First-principles data

Within DFT-r2SCAN, monoclinic Li2ThS3 [No. 12] is found to have a Th 6d orbital occupancy per atom of 2.3, a Th 5f orbital occupancy per atom of 0.7, a Th 5f-band center vs. VBM (occupied states) of -0.90 eV, a S 3p orbital occupancy per atom of 4.8 and a S 3p-band center vs. VBM (occupied states) of -1.35 eV.